At the HSE06 hybrid DFT level, Al3Ga2InAs6 (space group P3m1) (-0.8% uniaxial strain along [11-20]) (remark: doubtful: the cell may not be fully relaxed) shows a shortest As–neighbor distance in the first coordination shell of 2.449 Å.
At the r2SCAN meta-GGA level, In4NP2As (space group Pm) shows a shortest As–neighbor distance in the first coordination shell of 2.609 Å and a longest As–X distance (X = first-shell neighbor) of 2.683 Å.